First-principles data

According to DFT (r2SCAN), Zr2Pt4AlSi3 (P-4m2) has a plasma frequency of 2.59 eV, a rms Fermi velocity of 3.96 ×10⁵ m/s, a resistivity times mean free path of 33.4 ×10⁻¹⁶ Ω m², a lowest plasma frequency of 2.56 eV, a highest plasma frequency of 2.61 eV and a resistivity times mean free path along best axis of 30.7 ×10⁻¹⁶ Ω m².

At the DFT (r2SCAN) level, Ba2Ga4SnZn3 (No. 115) shows a plasma frequency of 4.46 eV, a rms Fermi velocity of 6.59 ×10⁵ m/s, a resistivity times mean free path of 17.6 ×10⁻¹⁶ Ω m², a lowest plasma frequency of 2.80 eV, a highest plasma frequency of 5.09 eV and a resistivity times mean free path along best axis of 13.9 ×10⁻¹⁶ Ω m².

According to DFT (r2SCAN), BaO5RuSr2 (No. 71) has a plasma frequency of 1.76 eV, a rms Fermi velocity of 4.25 ×10⁵ m/s, a resistivity times mean free path of 67.6 ×10⁻¹⁶ Ω m², a lowest plasma frequency of 0.08 eV, a highest plasma frequency of 3.04 eV and a resistivity times mean free path along best axis of 22.6 ×10⁻¹⁶ Ω m².

At the DFT (r2SCAN) level, Fe5Pd6Au (Immm) shows a plasma frequency of 5.38 eV, a rms Fermi velocity of 5.44 ×10⁵ m/s, a resistivity times mean free path of 13.2 ×10⁻¹⁶ Ω m², a lowest plasma frequency of 5.25 eV, a highest plasma frequency of 5.59 eV and a resistivity times mean free path along best axis of 11.1 ×10⁻¹⁶ Ω m².

At the DFT (r2SCAN) level, Ga6Mg (No. 123) shows a plasma frequency of 8.75 eV, a rms Fermi velocity of 12.6 ×10⁵ m/s and a resistivity times mean free path of 8.48 ×10⁻¹⁶ Ω m².

At the DFT (r2SCAN) level, Ag2Au4Sn3 (No. 12) shows a plasma frequency of 5.73 eV, a rms Fermi velocity of 9.36 ×10⁵ m/s, a resistivity times mean free path of 14.6 ×10⁻¹⁶ Ω m², a lowest plasma frequency of 4.04 eV, a highest plasma frequency of 6.41 eV and a resistivity times mean free path along best axis of 12.0 ×10⁻¹⁶ Ω m².

According to DFT (r2SCAN), Nb2TaTi4 (No. 2) has a plasma frequency of 3.59 eV, a rms Fermi velocity of 2.44 ×10⁵ m/s, a resistivity times mean free path of 10.3 ×10⁻¹⁶ Ω m², a lowest plasma frequency of 3.38 eV, a highest plasma frequency of 3.78 eV and a resistivity times mean free path along best axis of 9.60 ×10⁻¹⁶ Ω m².

According to DFT (r2SCAN), Ba2PdOsO6 (C2/m) has a plasma frequency of 0.26 eV, a rms Fermi velocity of 1.04 ×10⁵ m/s, a resistivity times mean free path of 877 ×10⁻¹⁶ Ω m², a lowest plasma frequency of 0.17 eV, a highest plasma frequency of 0.29 eV and a resistivity times mean free path along best axis of 682 ×10⁻¹⁶ Ω m².

At the DFT (r2SCAN) level, Ge2IrSr (No. 63) shows a plasma frequency of 4.47 eV, a rms Fermi velocity of 6.17 ×10⁵ m/s, a resistivity times mean free path of 16.1 ×10⁻¹⁶ Ω m², a lowest plasma frequency of 3.12 eV, a highest plasma frequency of 5.58 eV and a resistivity times mean free path along best axis of 10.5 ×10⁻¹⁶ Ω m².

At the DFT (r2SCAN) level, CuMg3Pd2 (No. 65) shows a plasma frequency of 7.31 eV, a rms Fermi velocity of 9.66 ×10⁵ m/s, a resistivity times mean free path of 9.45 ×10⁻¹⁶ Ω m², a lowest plasma frequency of 6.44 eV, a highest plasma frequency of 7.81 eV and a resistivity times mean free path along best axis of 8.70 ×10⁻¹⁶ Ω m².

At the DFT (r2SCAN) level, D022-TiGa3 (I4/mmm) shows a plasma frequency of 4.83 eV, a rms Fermi velocity of 6.49 ×10⁵ m/s, a resistivity times mean free path of 14.3 ×10⁻¹⁶ Ω m², a lowest plasma frequency of 4.49 eV, a highest plasma frequency of 4.98 eV and a resistivity times mean free path along best axis of 13.9 ×10⁻¹⁶ Ω m².

At the DFT (r2SCAN) level, AgMgYZn (No. 216) shows a plasma frequency of 5.15 eV, a rms Fermi velocity of 6.83 ×10⁵ m/s and a resistivity times mean free path of 13.4 ×10⁻¹⁶ Ω m².

At the DFT (r2SCAN) level, Ge4HfTi (No. 38) shows a plasma frequency of 3.02 eV, a rms Fermi velocity of 4.72 ×10⁵ m/s, a resistivity times mean free path of 27.5 ×10⁻¹⁶ Ω m², a lowest plasma frequency of 1.92 eV, a highest plasma frequency of 3.52 eV and a resistivity times mean free path along best axis of 20.1 ×10⁻¹⁶ Ω m².

At the DFT (r2SCAN) level, AuGeY2 (No. 38) shows a plasma frequency of 2.76 eV, a rms Fermi velocity of 4.77 ×10⁵ m/s, a resistivity times mean free path of 32.4 ×10⁻¹⁶ Ω m², a lowest plasma frequency of 1.88 eV, a highest plasma frequency of 3.95 eV and a resistivity times mean free path along best axis of 17.5 ×10⁻¹⁶ Ω m².

According to DFT (r2SCAN), Ag4Al (No. 87) has a plasma frequency of 8.38 eV, a rms Fermi velocity of 12.7 ×10⁵ m/s, a resistivity times mean free path of 9.22 ×10⁻¹⁶ Ω m², a lowest plasma frequency of 8.37 eV, a highest plasma frequency of 8.40 eV and a resistivity times mean free path along best axis of 9.10 ×10⁻¹⁶ Ω m².

At the DFT (r2SCAN) level, Sr2Ag3ZnGe4 (P-4m2) shows a plasma frequency of 4.73 eV, a rms Fermi velocity of 7.41 ×10⁵ m/s, a resistivity times mean free path of 16.8 ×10⁻¹⁶ Ω m², a lowest plasma frequency of 3.35 eV, a highest plasma frequency of 5.28 eV and a resistivity times mean free path along best axis of 13.5 ×10⁻¹⁶ Ω m².

According to DFT (r2SCAN), Ca2FePt2 (Immm) has a plasma frequency of 3.80 eV, a rms Fermi velocity of 5.08 ×10⁵ m/s, a resistivity times mean free path of 18.6 ×10⁻¹⁶ Ω m², a lowest plasma frequency of 2.43 eV, a highest plasma frequency of 4.54 eV and a resistivity times mean free path along best axis of 13.6 ×10⁻¹⁶ Ω m².

According to DFT (r2SCAN), AlCaGa (No. 129) has a plasma frequency of 3.20 eV, a rms Fermi velocity of 5.63 ×10⁵ m/s, a resistivity times mean free path of 29.4 ×10⁻¹⁶ Ω m², a lowest plasma frequency of 1.33 eV, a highest plasma frequency of 3.80 eV and a resistivity times mean free path along best axis of 21.6 ×10⁻¹⁶ Ω m².

According to r²SCAN+rVV10, InK2Sb (No. 57) has a plasma frequency of 0.23 eV, a rms Fermi velocity of 1.32 ×10⁵ m/s, a lowest plasma frequency of 0.13 eV and a highest plasma frequency of 0.27 eV.

At the DFT (r2SCAN) level, Cu4Ge3La2Zn (No. 115) shows a plasma frequency of 4.45 eV, a rms Fermi velocity of 5.86 ×10⁵ m/s, a resistivity times mean free path of 15.6 ×10⁻¹⁶ Ω m², a lowest plasma frequency of 3.69 eV, a highest plasma frequency of 4.78 eV and a resistivity times mean free path along best axis of 13.4 ×10⁻¹⁶ Ω m².

At the DFT (r2SCAN) level, Cu4Ni2Sc (No. 139) shows a plasma frequency of 4.17 eV, a rms Fermi velocity of 4.20 ×10⁵ m/s, a resistivity times mean free path of 12.5 ×10⁻¹⁶ Ω m², a lowest plasma frequency of 3.22 eV, a highest plasma frequency of 4.57 eV and a resistivity times mean free path along best axis of 10.5 ×10⁻¹⁶ Ω m².

At the r²SCAN+rVV10 level, As2PSn2Sr2 (No. 12) shows a plasma frequency of 2.73 eV, a rms Fermi velocity of 6.51 ×10⁵ m/s, a resistivity times mean free path of 44.0 ×10⁻¹⁶ Ω m², a lowest plasma frequency of 1.49 eV, a highest plasma frequency of 3.73 eV and a resistivity times mean free path along best axis of 25.6 ×10⁻¹⁶ Ω m².

According to DFT (r2SCAN), CuAuIn2 (Amm2) has a plasma frequency of 7.88 eV, a rms Fermi velocity of 12.2 ×10⁵ m/s, a resistivity times mean free path of 9.94 ×10⁻¹⁶ Ω m², a lowest plasma frequency of 7.65 eV, a highest plasma frequency of 8.23 eV and a resistivity times mean free path along best axis of 9.08 ×10⁻¹⁶ Ω m².

At the DFT (r2SCAN) level, Zr2Rh3Al9 (C2/c) shows a plasma frequency of 0.94 eV, a rms Fermi velocity of 2.01 ×10⁵ m/s, a resistivity times mean free path of 130 ×10⁻¹⁶ Ω m², a lowest plasma frequency of 0.90 eV, a highest plasma frequency of 0.99 eV and a resistivity times mean free path along best axis of 119 ×10⁻¹⁶ Ω m².